Simulation summary

Formula  System  Functional  Minimum Sb–Sb distance within the cluster [Å]  d_min to surface C [Å]  qB(cluster) [e]  net spin magnetisation of the cluster by Hirshfeld partitioning [μ_B]  Cluster–support adhesion energy, E_adh (gas-phase cluster fixed in the adsorbed geometry as reference, positive for binding) [eV]
5-atom Sb cluster on the bare TaC(100) surface  energetically preferred flat adsorption geometry  r2SCAN+rVV10  2.84  2.18  -0.84  0.0  8.09